Computed values

an isolated Mn adatom on Ag(111) under 3% biaxial tensile strain was studied in transition-state theory on r2SCAN+rVV10 (remark: not checked against measurements; only a scale, as the barrier is under 3 kT), where its rate per path of hopping in the easiest direction (25 °C) equals 3e+11 s⁻¹, its rate per path of hopping in the easiest direction (100 °C) equals 4.2e+11 s⁻¹, its rate per path of hopping in the easiest direction (250 °C) equals 6.3e+11 s⁻¹ and its rate per path of hopping in the easiest direction (400 °C) equals 7.8e+11 s⁻¹.

Within transition-state theory on r2SCAN+rVV10, an adsorbed Pt monomer on fully F-capped Si(111) (one F per topmost Si) (remark: this method missed its lab check on barriers; the adatom is metastable, as it's lower once it enters or rearranges the surface; a lower route may have been missed; it lies within the top layers, so is no ordinary adatom; the saddle lies beneath the surface; an idealized termination) is found to have a rate per path of hopping in the easiest direction (25 °C) of 1500 s⁻¹, a rate per path of hopping in the easiest direction (100 °C) of 110000 s⁻¹, a rate per path of hopping in the easiest direction (250 °C) of 1.4e+07 s⁻¹ and a rate per path of hopping in the easiest direction (400 °C) of 2e+08 s⁻¹.

Within transition-state theory on rev-vdW-DF2, a single Zn adatom on diamond(111), with one H on each top C atom (remark: the same calculation in r2SCAN+rVV10 missed its lab check on barriers; a barrier under about 0.01 eV isn't resolved; the prefactor is assumed, and may be tenfold off; only a scale, as the barrier is under 3 kT) is found to have a rate per path of hopping in the easiest direction (25 °C) of 6e+12 s⁻¹, a rate per path of hopping in the easiest direction (100 °C) of 7.5e+12 s⁻¹, a rate per path of hopping in the easiest direction (250 °C) of 1.1e+13 s⁻¹ and a rate per path of hopping in the easiest direction (400 °C) of 1.4e+13 s⁻¹.

Within transition-state theory on RPBE with PBEsol's prefactor, Pb/Hf(0001) (single adatom) (remark: the same calculation in r2SCAN+rVV10 missed its lab check on barriers; the slab's magnetism may be an artefact) is found to have a rate per path of hopping in the easiest direction (25 °C) of 9.9e+09 s⁻¹ and a rate per path of hopping in the easiest direction (100 °C) of 2.6e+10 s⁻¹.

Zn/Al(111) (single adatom) was studied in transition-state theory on PBEsol with r2SCAN+rVV10's prefactor (remark: the same calculation in r2SCAN+rVV10 missed its lab check on barriers; only a scale, as the barrier is under 3 kT), where its rate per path of hopping in the easiest direction (25 °C) equals 1.9e+11 s⁻¹, its rate per path of hopping in the easiest direction (100 °C) equals 2.9e+11 s⁻¹, its rate per path of hopping in the easiest direction (250 °C) equals 4.7e+11 s⁻¹ and its rate per path of hopping in the easiest direction (400 °C) equals 6.2e+11 s⁻¹.

Within transition-state theory on RPBE with r2SCAN+rVV10's prefactor, B/Cu(110) (single adatom) (remark: the same calculation in r2SCAN+rVV10 missed its lab check on barriers; the adatom is metastable, as it's lower once it enters or rearranges the surface) is found to have a rate per path of hopping in the easiest direction (25 °C) of 2.3e+09 s⁻¹, a rate per path of hopping in the easiest direction (100 °C) of 1.2e+10 s⁻¹, a rate per path of hopping in the easiest direction (250 °C) of 8.1e+10 s⁻¹ and a rate per path of hopping in the easiest direction (400 °C) of 2.3e+11 s⁻¹.

Zn/Pd(111) (single adatom) was studied in transition-state theory on RPBE with PBEsol's prefactor (remark: the same calculation in r2SCAN+rVV10 missed its lab check on barriers; the slab's magnetism may be an artefact; only a scale, as the barrier is under 3 kT), where its rate per path of hopping in the easiest direction (250 °C) equals 2.1e+11 s⁻¹ and its rate per path of hopping in the easiest direction (400 °C) equals 3.5e+11 s⁻¹.

Within transition-state theory on r2SCAN+rVV10, a single N adatom on Pt(100) (remark: this method missed its lab check on barriers) is found to have a rate per path of hopping in the easiest direction (25 °C) of 3.1e+07 s⁻¹, a rate per path of hopping in the easiest direction (100 °C) of 3.9e+08 s⁻¹, a rate per path of hopping in the easiest direction (250 °C) of 7e+09 s⁻¹ and a rate per path of hopping in the easiest direction (400 °C) of 3.5e+10 s⁻¹.

a lone Na ad-atom directly on TiN(100), with no layer in between was studied in transition-state theory on rev-vdW-DF2 with r2SCAN+rVV10's prefactor (remark: the same calculation in r2SCAN+rVV10 missed its lab check on barriers; the program warned about an electronic state; only a scale, as the barrier is under 3 kT), where its rate per path of hopping in the easiest direction (100 °C) equals 1.2e+11 s⁻¹, its rate per path of hopping in the easiest direction (250 °C) equals 2.7e+11 s⁻¹ and its rate per path of hopping in the easiest direction (400 °C) equals 4.3e+11 s⁻¹.

Hf/Ir(111) (single adatom) was studied in transition-state theory on PBEsol with r2SCAN+rVV10's prefactor (remark: the same calculation in r2SCAN+rVV10 missed its lab check on barriers), where its rate per path of hopping in the easiest direction (25 °C) equals 44000 s⁻¹, its rate per path of hopping in the easiest direction (100 °C) equals 1.5e+06 s⁻¹, its rate per path of hopping in the easiest direction (250 °C) equals 8.8e+07 s⁻¹ and its rate per path of hopping in the easiest direction (400 °C) equals 8.3e+08 s⁻¹.

Within transition-state theory on PBEsol with r2SCAN+rVV10's prefactor, a single W adatom on Ta(110) with Au in a quarter of its top layer (remark: not checked against measurements; the added element's arrangement is assumed) is found to have a rate per path of hopping in the easiest direction (25 °C) of 1.5e-12 s⁻¹, a rate per path of hopping in the easiest direction (100 °C) of 1.1e-07 s⁻¹, a rate per path of hopping in the easiest direction (250 °C) of 0.041 s⁻¹ and a rate per path of hopping in the easiest direction (400 °C) of 50 s⁻¹.

Within transition-state theory on RPBE with r2SCAN+rVV10's prefactor, a lone Pt ad-atom directly on ZrN(100), with no layer in between (remark: the same calculation in r2SCAN+rVV10 missed its lab check on barriers; the program warned about an electronic state) is found to have a rate per path of hopping in the easiest direction (25 °C) of 3e+06 s⁻¹, a rate per path of hopping in the easiest direction (100 °C) of 4.2e+07 s⁻¹, a rate per path of hopping in the easiest direction (250 °C) of 8.3e+08 s⁻¹ and a rate per path of hopping in the easiest direction (400 °C) of 4.4e+09 s⁻¹.

Within transition-state theory on PBEsol, a single Al adatom on Rh(111) under 3% of biaxial compression (remark: not checked against measurements) is found to have a rate per path of hopping in the easiest direction (25 °C) of 8.4e+09 s⁻¹, a rate per path of hopping in the easiest direction (100 °C) of 2.9e+10 s⁻¹ and a rate per path of hopping in the easiest direction (250 °C) of 1.2e+11 s⁻¹.